At the rev-vdW-DF2 level, an ordered monolayer of the carboxylic acid C12H24O2 (R-COOH → RCOO* + ½ H2, R = undecyl) on bare W(110) substrate (remark: this kind of calculation missed its lab check; at one density or more, a carboxylate has bent over, and binds through its carbon too) shows an energetically most favorable coverage on a per-molecule basis (out of 3.54, 4.04 and 4.72) of 3.54 molecules/nm².

According to ωB97M-V//PBE0-D3(BJ), the gas-phase reaction [In(NEtMe)]2 → 2 In(NEtMe) (remark: not checked against measurements) has a heat of dissociation at 298 K of 117.8 kJ/mol, a Gibbs free energy change of the reaction at 298 K and 1 bar of 61 kJ/mol, a Gibbs free energy change of the reaction at 500 K and 1 bar of 20 kJ/mol and a Gibbs free energy change of the reaction at 700 K and 1 bar of -20 kJ/mol.

According to LDA on PBEsol geometries, randomly distributed N interstitials in cubic IrAl (space group Pm-3m, #221) (c = 6.1/100 per lattice site, initialized at the position found in a DFT site search) (remark: the interstitials may not be on their most stable site; many interstitials left their starting site; a cell changed shape, which a film might not allow; not fully relaxed) has a N(E_F) of 0.22 states/(eV atom).

According to optB88-vdW//rev-vdW-DF2, atomic H adsorbed on Ir(111) precovered with 3.1 acac per nm² (1.61 nm² cell, acac: acetylacetonate) (remark: the same calculation in rev-vdW-DF2 missed its lab check on clean surfaces; the layer rearranges into a lower form than its reference; the search may have missed a lower arrangement of the layer) has a formation energy w.r.t. H2 gas of -0.31 eV.

According to r2SCAN+rVV10, the reaction HfCp(NMe2)3 → Hf(C5H5)(NMe2)2* + NMe2* (HfCp(NMe2)3 = (cyclopentadienyl)tris(dimethylamido)hafnium) at a full inhibitor layer of 1-hexyne (bound by BuCCH → C6H9* + ½ H2; 6.1 per nm²) on clean copper (111) surface (1.48 nm² supercell) (remark: not checked against measurements; a surface atom is drawn up, over an unknown barrier; from a constrained structure, not a true saddle; its electronic state is in doubt) has a saddle-point energy relative to the isolated reactants of 4.02 eV, an activation barrier from the adsorbed state of 4.51 eV and a ΔE_TS = E_TS(with inhibitor) − E_TS(without inhibitor), best site on each surface of 4.79 eV.

According to r2SCAN+rVV10 on r2SCAN geometries, a single interstitial Mg atom in a-Al2O3 (lowest-energy site per supercell, averaged over supercells) (remark: not checked against measurements; a learned potential made the glass; charge or spin leaves the guest in some cells; a charge between them is left out, as it didn't stay on the guest) has a (+2/0) CTL above the VBM of 3.51 eV.

At the ωB97M-V//ωB97X-D3(BJ) level, the gas-phase dissociative electron attachment e⁻ + SiH3(NsBu2) → SiH2(NsBu2) + H⁻ (remark: not checked against measurements) shows a thermochemical threshold at 0 K of 3.03 eV.

At the r2SCAN+rVV10 level, acetic acid adsorbed on OH-terminated a-WO3 (4.1 OH/nm²) as a model for tungsten native oxide (1.46 nm² supercell) (remark: not checked against measurements; one patch of a glass that a learned potential made) shows a molecular adsorption energy (negative if bound) of -1.14 eV.

At the r2SCAN+rVV10 level, the reaction OH(surface) + 1/2 Cl2(g) → Cl(surface) + 1/2 O2(g) + 1/2 H2(g) on hydroxylated β-Ga2O3(010) (initially 5.8 terminal and 5.8 bridging OH/nm²) with 2.9 OH/nm² replaced by Cl (1.37 nm² surface cell) (remark: not checked against measurements) shows a mean reaction energy between zero coverage and this coverage of 0.94 eV.

According to rev-vdW-DF2, a 4-atom Pt cluster on bare AlN(10-10) (lowest form found, unreacted with the surface) (remark: the same calculation in r2SCAN+rVV10 missed its lab check; a larger cell may hold a lower, longer shape; the program warned about an electronic state) has an E_b/n relative to isolated gas-phase atoms (positive = bound) of 4.86 eV.

According to optB88-vdW//rev-vdW-DF2, the reaction NbHCp2* → NbCp2* + H* on Si-terminated NbSi2(10-12) (remark: the same calculation in rev-vdW-DF2 missed its lab check; the surface itself rearranges; the barrier may be far too high, as the path may not begin at the reactant's lowest pose) has an activation barrier relative to the adsorbed reactant of 0.92 eV.

According to HSE06 on r2SCAN geometries, a Zn atom (bonded to 5 O; to 4 O without the defect; 2.51 Å from the defect) at interstitial H (charge +1; as a hydroxyl; nearest metals Zn at 2.4 Å, Zn at 2.5 Å, Zn at 2.6 Å, Zn at 2.8 Å and Zn at 2.9 Å) in a-In–Ga–Zn–O with cation ratio In:Ga:Zn = 1:3:6 (remark: such values missed their lab check; a learned potential made the glass; includes a lasting rearrangement of the glass) has a C_Q(⁶⁷Zn) of 21.2 MHz.

At the transition-state theory on optB88-vdW//r2SCAN+rVV10 (no better than guessing on published processes) level, the initial uptake of tricarbonyl(trimethylenemethane)ruthenium after the inhibitor butylphosphonic acid (100 Pa; a layer with a one-molecule gap in each cell wherever it stays) on Si(100)-(2×1) surface with two H per dimer (one on each atom) versus an amorphous SiO2 surface with 4.1 OH sites per nm² (partial pressure of the precursor: 10 Pa) (remark: r2SCAN+rVV10 missed its lab check on sticking probabilities; first steps on ideal surfaces, not a film's selectivity; one patch of a glass that a learned potential made; the reference surface relaxed to a lower form; the slab has a lower form; this approach missed its lab check on selectivity; uptake on H-terminated Si is rough; uptake on SiO2 may be too high) shows a log10 of the ratio of the uptake rate on H-terminated Si to that on SiO2 at 150 °C of -6.7, a log10 of the ratio of the uptake rate on H-terminated Si to that on SiO2 at 250 °C of -5.0 and a log10 of the ratio of the uptake rate on H-terminated Si to that on SiO2 at 350 °C of -3.8.

At the HSE06 ΔSCF on r2SCAN+rVV10 geometries level, a Si atom (in Cl4Si2; bonded to 3 Cl and Si) of the adsorbed product of the step O-H* + O-Si(SiCl3)Cl2* → (O)2Si(SiCl3)Cl* + HCl (earlier: Si2Cl6 binds at O-H and loses Cl as HCl; SiCl3 = trichlorosilyl) on a-InGaZnO4 with OH coverage of 6.9 nm⁻² (surface coverage 0.86 nm⁻²) (remark: not checked against measurements; one small patch, and a learned potential made the glass; the surface is metastable, as it has a lower form; the product may have lower forms) shows a Si 2p3/2 binding energy shift relative to Si bonded to 3 Cl and Si in gas-phase Si2Cl6 of -1.32 eV.

According to r2SCAN on r2SCAN+rVV10 geometries, a surface Mo atom (bonded to O and 10 Mo, and to O and C of the adsorbate; 1.1 Å below the adsorbate-free surface's top heavy atom) beside intact adsorbed butanal on (110) surface of molybdenum with a 2×1 superstructure of oxygen in threefold hollows at half-monolayer coverage (surface coverage 0.89 nm⁻²) has a Bader atomic charge q(Mo) in the electronic ground state of 0.72 e and an atoms-in-molecules (AIM) charge on Mo with the core vacancy present and its charge counted of 0.26 e.

At the harmonic transition-state theory on r2SCAN+rVV10//rev-vdW-DF2 level, *HCN → *CH + *N on theta-CuAl2(001) (Al-terminated) (remark: the same calculation in rev-vdW-DF2 missed its lab check on barriers) shows a log10 of the backward rate constant in site⁻¹ s⁻¹ at 300 °C and unit coverages of -9.8 and a log10 of the reaction probability per incident gas molecule at 300 °C of 0.0.